Simulation summary

| Formula | Case | Theory | Remark | Result |
|---|---|---|---|---|
| hydrolytic cleavage by H3O⁺(aq) of the Si–O bond in Si(OH)2F-OH | 1 M etchant, 3 more waters treated explicitly, associative channel | ωB97M-V/SMD//B3LYP-D4 | this method missed its lab check; in ωB97M-V/SMD it lies below a neighboring minimum, so is no barrier from that side; probably too high, as the hydronium must stay beside the bond | G(TS1) − G(separated reactants) for Si–O formation at 25 °C 60.0 kJ mol⁻¹; free energy of the hydrogen-transfer transition state TS2 with respect to the isolated reactants at 25 °C 58.1 kJ mol⁻¹; Gibbs free energy of TS3 (H transfer) relative to the separated reactants at 25 °C 59.5 kJ mol⁻¹ |
| aqueous cleavage of the Si-O bond of Si(OH)3-OAl(OH)3⁻ (a cluster model of a silicate of Al) by water (helped by H3PO4) | 1 M etchant, 3 more waters treated explicitly, associative channel | r2SCAN-D4/SMD//B3LYP-D4 | this method missed its lab check; in ωB97M-V/SMD it lies below a neighboring minimum, so is no barrier from that side; includes the metal's uptake of water; the metal may hold too few waters; forms with a further bridge, which can be much lower, were left out | G_rel of the Si–O bond-forming, H-transfer transition state TS1 (25 °C, zero at separated reactants) 40.5 kJ mol⁻¹; free energy of the hydrogen-transfer transition state TS2 with respect to the isolated reactants at 25 °C 34.0 kJ mol⁻¹ |
| scission of the Si-N bond of SiF3-N(SiH3)2 (a Si3N4 model cluster) by OH⁻ in aqueous solution | 1 M etchant, 2 more waters treated explicitly, associative channel | ωB97M-V/SMD//B3LYP-D4 | this method missed its lab check; no saddle was found, so a constrained structure stands in for it; in ωB97M-V/SMD it lies below a neighboring minimum, so is no barrier from that side | G_rel of the Si–O bond-forming, H-transfer transition state TS1 (25 °C, zero at separated reactants) 32.0 kJ mol⁻¹ |
| Si–N scission reaction between F⁻ and a water-solvated silicon nitride cluster (SiF3-N(SiH3)2) | 1 M etchant, 4 more waters treated explicitly, associative channel | r2SCAN-D4/SMD//B3LYP-D4 | this method missed its lab check; no saddle was found, so a constrained structure stands in for it; in ωB97M-V/SMD it lies below a neighboring minimum, so is no barrier from that side | G(TS1) − G(separated reactants) for Si–F formation at 25 °C 26.5 kJ mol⁻¹ |